First-principles data

Task: estimate the optB88-vdW//rev-vdW-DF2 result for the reaction 7/6 [Al(N(CH3)2)3]2(g) + TiBr4(g) → TiAl(s) + 4/3 AlBr3(g) + 7/2 HN(CH3)2(g) + 7/2 CH3NCH2(g) (remark: this method missed its lab check, putting depositions too far uphill).
Answer: electronic reaction energy 8.80 eV, reaction free energy with each gas at 1 bar (200 °C) 3.34 eV, reaction free energy with each gas at 1 bar (300 °C) 2.30 eV and reaction free energy with each gas at 1 bar (400 °C) 1.26 eV

Task: estimate the transition-state theory on optB88-vdW//r²SCAN+rVV10 result for the reaction N-[C3H7Cl2Si]* + MoO2Cl2 → N-MoOCl2(O[C3H7Cl2Si])* at a full inhibitor layer of trichloro(propyl)silane (bound by Si(nPr)Cl3 + H* → SiC3H7Cl2* + HCl; 2.6 per nm²), less one molecule per cell, on amorphous Si₃N₄ with surface densities of 4.3 NH₂ and 4.3 NH per nm² (A = 1.16 nm², P = 10 Pa) (remark: not checked against measurements; an unconfirmed saddle; its edge-sharing tetrahedra may be unusually reactive; one patch of a glass that a learned potential made; the product can fall back, so it assumes a further step that takes 1 s; the slab has a lower form; with estimated vibrations).
Answer: log10 of the net rate per site in s⁻¹, ignoring competing reactions (250 °C) -14.7, log10 of the net rate per site in s⁻¹, ignoring competing reactions (400 °C) -11.6 and log10 of the net rate per site in s⁻¹, ignoring competing reactions (550 °C) -11.3

Q: What does DFT-r2SCAN give for As on the Al site (As_Al) in zinc blende AlP (electrically neutral)?
A: The displacement of As from the lattice site is 0.00 Å.

Q: What does rev-vdW-DF2 give for *Ru(CH₃) → *Ru(CH₂) + *H over Ru(0001) (remark: this method puts whole depositions too far uphill)?
A: The reaction energy (each species adsorbed separately) is -0.08 eV.

Q: What does PBEsol (partly with r²SCAN force constants) + T-matrix and Boltzmann transport give for Ti on the B site (Ti_B) in zinc blende BP [F-43m, cubic] (off-centre Ti configuration, q = +1, n_def = 1 × 10^20 cm^-3, phonon–electron scattering omitted) (remark: the same calculation in r2SCAN missed its lab check on dopants that give free carriers; from a small supercell, whose images affect the defect strongly)?
A: The lattice thermal conductivity at 300 K (with only the defect's mass change) is 234 W/(m K) and the lattice thermal conductivity at 300 K (with only the defect's force-constant change) is 184 W/(m K).

Task: estimate the HSE06 on r²SCAN geometries result for an In atom (bonded to 5 O; to 4 O without the defect; 2.72 Å from the defect) at interstitial H (charge +1; as a hydroxyl; nearest metals Ga at 2.5 Å, Zn at 2.6 Å, Zn at 2.7 Å, In at 2.7 Å and Zn at 3.1 Å) in a-InGaZnO₄ (remark: such values missed their lab check, which had only other elements; a learned potential made the glass).
Answer: quadrupole coupling C_Q of ¹¹⁵In -400 MHz

Task: estimate the rev-vdW-DF2 result for the reaction SiH2N(C(CH3)(NCH3))(CH3)* → SiHN(C(CH3)(NCH3))(CH3)* + H* on Ru/Si-terminated CsCl-type RuSi(110) (remark: this method missed its lab check).
Answer: activation barrier from the adsorbed reactant 0.44 eV

Task: estimate the r²SCAN+rVV10 result for the reaction GeH3* + H* → GeH2* + H2(g) (elimination from an adsorbed fragment; the group's H leaves with the other site's H) at the two atoms of one dimer (Ge-GeH3 and Ge-H) on otherwise H-terminated Ge(001)-(2×1) (2.56 nm² supercell).
Answer: zero-point correction to the activation barrier -0.10 eV

Task: estimate the PBE0-D3(BJ)/SMD//B3LYP-D4 result for the aqueous oxidation of the Si-H bond of Si(OSiH3)3-H (a cluster model of silicon's native oxide) by H2O2 (3 extra explicit H2O, [etchant] = 1 M, multistep oxidation pathway) (remark: this method missed its lab check).
Answer: Gibbs energy of the reactant complex relative to the separated reactants (25 °C) 35.8 kJ/mol, Gibbs energy of the intermediate relative to the separated reactants (adduct, 25 °C) 83.1 kJ/mol, Gibbs energy of the second transition state relative to the separated reactants (H-O forms, Si-H breaks, O-O breaks and H transfer, 25 °C) 105.2 kJ/mol and Gibbs energy of the product complex relative to the separated reactants (25 °C) -422.8 kJ/mol

Q: What does DFT-r2SCAN give for an O atom (bonded to 4 In; 3.74 Å from the defect) at an O vacancy (charge 0; the missing O was bonded to 3 In and 1 Ga; nearest metals In at 1.9 Å, In at 2.2 Å, In at 2.5 Å, Ga at 3.1 Å and Ga at 3.5 Å) in a-In-Ga-O (cation ratio In:Ga = 3:1) (remark: such values missed their lab check; a learned potential made the glass; it may ionize in a larger cell; includes a lasting rearrangement of the glass; the sign means little, as η is near 1)?
A: The quadrupole coupling C_Q of ¹⁷O is 2.29 MHz and the field-gradient asymmetry η is 0.93.

Q: What does HSE06 + transition-state theory with a kT/h prefactor give for an O vacancy near the interface of SiO2 on Si(001) (model 2) (1.4 Å into the Si from interface 1, total charge 0, reaction: Si-Si + H2 → Si-H + H-Si) (remark: one path at one site in one model; may include a change elsewhere in the stack; not checked against measurements)?
A: The log10 of the zero-point-corrected reverse rate per second (at 125 °C) is -9.9 and the log10 of the zero-point-corrected reverse rate per second (at 400 °C) is -0.3.

Q: What does detailed balance with unit sticking on r²SCAN+rVV10//rev-vdW-DF2 give for CH₃NCH₂ on the Al/Ir-terminated (110) surface of IrAl (remark: the same calculation in rev-vdW-DF2 missed its lab check on binding energies)?
A: The log10 of the desorption rate constant in s⁻¹ (200 °C) is -0.7, the log10 of the desorption rate constant in s⁻¹ (300 °C) is 2.5 and the log10 of the desorption rate constant in s⁻¹ (400 °C) is 4.8.

Task: estimate the r²SCAN+rVV10 result for a free-standing (110) film of 8 cation layers cut from polar orthorhombic (Pca21) ZrO2 (polar axis c, 1×2 cell, bare) (remark: the same calculation in HSE06 missed its lab check; the k-mesh can miss a band edge).
Answer: ionisation energy (from the bulk band edge, mean of both faces) 6.11 eV

Q: What does ωB97X-D3(BJ) give for gaseous MoHCl3⁻ (quartet, anion of: trichlorohydridomolybdenum)?
A: The Hirshfeld charge on the Mo atom is 0.35 e, the Hirshfeld charge on the H atom is -0.16 e, the least positive Hirshfeld charge on one Cl atom is -0.42 e, the most positive Hirshfeld charge on one Cl atom is -0.36 e, the Hirshfeld spin population on the Mo atom is 2.57 and the Hirshfeld spin population on the H atom is 0.02.

Task: estimate the harmonic transition-state theory on r²SCAN+rVV10//rev-vdW-DF2 result for CH₃CH(CH₃)NH₂(ads) → CH₃CH(CH₃)NH(ads) + H(ads) on NiAl(110) with mixed Al/Ni termination (remark: the same calculation in rev-vdW-DF2 missed its lab check on barriers).
Answer: log10 of the forward rate constant in s⁻¹ (200 °C) 3.3, log10 of the forward rate constant in s⁻¹ (300 °C) 5.0, log10 of the forward rate constant in s⁻¹ (400 °C) 6.2, log10 of the backward rate constant in s⁻¹ (300 °C, per site at unit coverages) 4.2 and log10 of the reaction probability per collision from the gas (300 °C) -1.5

Q: What does r²SCAN+rVV10 give for one Rh atom on free-standing graphene with a six-atom hole (one ring) whose 6 rim atoms are replaced by N (where it lands, in a periodic sheet of 66 atoms)?
A: The work function (on the atom's side) is 4.08 eV.